crystal; symmetry; system; theory; remark; result; observed
Sr2ZrNbO6; P4/m; -; DFT-PBEsol; -; electronic density of states near the Fermi level (within about 0.4 eV) 0.226 states/eV per atom; -
Au; No. 229; (111)-oriented surface, 17.8 Å slab; DFT-PBE; doubtful: it includes the strain energy of another functional's geometry; surface formation energy 1.3 J m-2; Au (Fm-3m): mean surface energy 1.41 J/m² (at melting point, in vacuum, zero creep)
TbYFe4; No. 216; -; DFT-PBEsol; -; unit-cell edge length a 7.094 Å; -
wurtzite MgTe; -; (11-20)-oriented surface, 11.5 Å slab; DFT-r2SCAN; -; ionization potential 6.2 eV; -
NaAgSe; No. 129; V(Na)^{×}, 24-atom host supercell, chemical potentials taken from the elemental phases; DFT (LDA); -; formation enthalpy 2.2 eV; -
B2 RuAl; Pm-3m; (110) surface, 12.6 Å film; DFT-PBEsol; -; surface formation energy 2.6 J m-2; -
ordered Ge0.125Si0.875; No. 156; V(Si)^{×} (site 3 of 7), supercell of 32 atoms, under silicon-rich conditions; PET-OMAD-S (machine-learned potential); -; formation enthalpy 2.9 eV; -
EuCd2As2; No. 164; Y(Eu), 1-in-6 replacement; DFT-PBEsol; -; "unit-cell edge length a 4.423 Å; unit-cell edge length c 7.014 Å; mean dopant-site bond length (CN = 6) 2.991 Å; per-atom volume change ΔV/V_0 -0.763 %"; -
rock salt HfC; No. 225; Ti(Hf), 1-in-16 replacement; MACE-MPA-0 (machine-learned potential); -; substitution energy 0.7 eV; -
ordered CuCl0.5Br0.5; No. 26; (010)-oriented surface, 19.9 Å slab; DFT-PBEsol; -; ionization potential 5.1 eV; -
Au2CuSn3; No. 167; (11-20)-oriented surface, 3.7 Å slab; DFT-PBEsol; -; surface formation energy 0.6 J m-2; -
α-SnO; No. 129; Sb(Sn), 1-in-16 replacement; optB88-vdW; -; electronic density of states near the Fermi level (within about 0.4 eV) 0.068 states/eV per atom; -
2H-MoTe2; P63/mmc; sheet, 1 layer; vdW-DF-cx; -; directionally averaged hole effective mass (harmonic mean) 0.719 m0; -
VPtSi; No. 216; (110)-oriented surface, 4.1 Å slab; DFT (LDA); doubtful: it includes the strain energy of another functional's geometry; surface formation energy 2.2 J m-2; -
LaYRu6Si4; No. 191; -; DFT-PBEsol; -; "theoretical density 8.163 g/cc; avg. NN distance r_NN 2.538 Å; unit-cell edge length a 5.559 Å; unit-cell edge length c 7.194 Å; average distance from Y to its 20 nearest neighbors 3.304 Å; average distance from La to its 20 nearest neighbors 3.314 Å"; -
HfZrO4; P21/c; (001) surface, 5.3 Å film; HSE06@PBE; -; calculated smallest valence-to-conduction band gap at the same k-point 5.356 eV; -
Ti5C2N3; R-3m; -; DFT-PBEsol; -; "unit-cell edge length a 2.997 Å; unit-cell edge length c 36.74 Å"; -
SnGeSi4; Imm2; (100) surface, 6.0 Å film, hydrogen-capped; HSE06@PBE; -; ionization potential 4.9 eV; -
TaNb4VN6; No. 174; -; SCAN; -; "electronic density of states near the Fermi level (within about 0.4 eV) 0.195 states/eV per atom; mixing enthalpy with respect to P-6 Ta5VN6 and P-6 Nb5VN6 3.096 meV atom⁻¹"; -
Fe; No. 225; (111)-oriented surface, 17.7 Å slab; SCAN; doubtful; electron work function 5.3 eV; Fe (bcc, Im-3m): work function 4.81 eV (single crystal, (111) face, photoemission)
Li2Sb2Se3S; Pm; -; PET-OMat-S (machine-learned potential); doubtful: the cell and its end members may not have kept one structure; mixing enthalpy with respect to P21/m LiSbS2 and P21/m LiSbSe2 11.39 meV atom⁻¹; -
Ga2AlAs3; P3m1; neutral Ga vacancy (site 1 of 2), 24-atom cell, from the pure elements; DFT-PBEsol; doubtful; formation enthalpy 3.2 eV; -
C15 ZrMo2; Fd-3m; Hf substituting for Zr, 25% Hf; DFT (LDA); -; electronic density of states near the Fermi level (within about 0.4 eV) 0.614 states/eV per atom; -
Ga3Al2AsSb4; Cm; -; DFT (LDA); doubtful; electronic density of states near the Fermi level (within about 0.4 eV) 0.033 states/eV per atom; -
In; No. 166; (0001)-oriented surface, 14.2 Å slab; PET-OMat-S (machine-learned potential); -; surface formation energy 0.3 J m-2; In (phase not stated): mean surface energy 0.674 J/m² (high temperature, printed temperature unit doubtful)
Nb2CN; P3m1; (11-20) surface, 4.9 Å film; DFT-PBE; -; electronic density of states near the Fermi level (within about 0.2 eV) 0.372 states/eV per atom; -
L21 Co2MnSi; -; (110)-oriented surface, 3.9 Å slab; DFT (LDA); doubtful: it includes the strain energy of another functional's geometry; surface formation energy 2.7 J m-2; -
Fe2N; No. 60; (001)-oriented surface, 9.5 Å slab; DFT-PBEsol; -; net magnetization 1.2 μB/atom; -
delta-WN; P-6m2; Mo substituting for W, 12.5% Mo; DFT (LDA); -; electronic density of states near the Fermi level (within about 0.4 eV) 0.500 states/eV per atom; -
cubic Ag2O; Pn-3m; (111) surface, 8.1 Å film; DFT-PBEsol; -; surface formation energy 0.6 J m-2; -
MnS; R-3m; neutral H interstitial, 28-atom cell; DFT-PBEsol; -; largest displacement of a host atom 0.533 Å; -
LaAgF4; No. 166; V(La)^{×}, 24-atom host supercell, chemical potentials taken from the elemental phases; DFT-PBEsol; -; formation enthalpy 12.4 eV; -